Crystal; Case; Theory; Remark; Transition-state energy relative to the adsorbed state [eV]; Transition-state energy relative to the separated reactants [eV]; Backward reaction barrier [eV]; Energetic span of the reaction path (largest rise from any state to a later one) [eV]
SiO₂(101) surface (α-cristobalite) bearing 4.9 OH/nm² as single silanols; "reaction O-GeH3* + O3 → O-GeH2(OOOH)* (oxidant's insertion; following O-H* + Ge2H6 → O-GeH3* + GeH4; the grafted Ge is bonded to one O of the surface; GeH3 = germyl), 1.63 nm² cell"; HSE06-D3(BJ)//r²SCAN+rVV10; "not checked against measurements; one determinant describes ozone poorly"; 0.33; 0.08; 3.16; 0.33